With PET-MAD-S 1.6 (machine-learned potential), we obtain for In2BP2As in Cm a G_VRH of 42.94 GPa, a modulus of elasticity (Hill average) of 109.2 GPa, a Poisson's ratio ν_H in the Hill approximation of 0.272, an empirical Vickers hardness estimate of 6.485 GPa, a polycrystalline longitudinal sound velocity of 5.237 km s⁻¹ and a S-wave velocity of the polycrystalline material of 2.932 km s⁻¹.

Calculations on tetragonal TaTi5Fe4Cu2 in I4/mmm with EAM (force field) yield a G_VRH of 49.58 GPa, a modulus of elasticity (Hill average) of 132.9 GPa, a second-order elastic constant C11 of 236.2 GPa, a second-order elastic constant C12 of 54.40 GPa, a second-order elastic constant C13 of 125.4 GPa and a second-order elastic constant C33 of 165.5 GPa.

Calculations on orthorhombic Ni3Ag3Ga2 in Pmmm with MACE-MPA-0 (machine-learned potential) yield a G_VRH of 40.89 GPa, a modulus of elasticity (Hill average) of 110.2 GPa, a Poisson's ratio ν_H in the Hill approximation of 0.347, a polycrystalline longitudinal sound velocity of 4.340 km s⁻¹, a S-wave velocity of the polycrystalline material of 2.100 km s⁻¹ and a Θ_D (elastic) of 289.4 K.

Calculations on orthorhombic Cu3Ag2Zn in Cmmm with MACE-MPA-0 (machine-learned potential) (remark: doubtful: it relaxed to a cell whose proportions differ from the given one's by over 8%) yield a G_VRH of 27.43 GPa, a modulus of elasticity (Hill average) of 75.68 GPa, a Poisson's ratio ν_H in the Hill approximation of 0.379, a polycrystalline longitudinal sound velocity of 3.948 km s⁻¹, a S-wave velocity of the polycrystalline material of 1.740 km s⁻¹ and a Θ_D (elastic) of 240.3 K.

With MACE-MPA-0 (machine-learned potential), we obtain for monoclinic HfTaSi4C6 in Cm a G_VRH of 63.70 GPa, a modulus of elasticity (Hill average) of 168.6 GPa, a Poisson's ratio ν_H in the Hill approximation of 0.324, a polycrystalline longitudinal sound velocity of 6.232 km s⁻¹, a S-wave velocity of the polycrystalline material of 3.183 km s⁻¹ and a Θ_D (elastic) of 464.2 K.

Calculations on tetragonal CoAg6Al in P4/mmm with EAM (force field) yield a G_VRH of 38.16 GPa, a modulus of elasticity (Hill average) of 102.8 GPa, a frequency of the highest optical mode at Γ in the computed cell of 249.9 1/cm, a Poisson's ratio ν_H in the Hill approximation of 0.347, a polycrystalline longitudinal sound velocity of 4.171 km s⁻¹ and a S-wave velocity of the polycrystalline material of 2.017 km s⁻¹.

Calculations on TaVCN in R-3m with SevenNet-0 (machine-learned potential) yield a G_VRH of 59.14 GPa, a modulus of elasticity (Hill average) of 164.1 GPa, a second-order elastic constant C11 of 320.4 GPa, a second-order elastic constant C12 of 228.6 GPa, a second-order elastic constant C13 of 196.0 GPa and a second-order elastic constant C33 of 303.2 GPa.

With MACE-MPA-0 (machine-learned potential), we obtain for trigonal Fe3Co4Ni3 in P3m1 a G_VRH of 62.56 GPa, a modulus of elasticity (Hill average) of 166.4 GPa, a second-order elastic constant C11 of 257.3 GPa, a second-order elastic constant C12 of 142.0 GPa, a second-order elastic constant C13 of 84.79 GPa and a second-order elastic constant C33 of 327.8 GPa.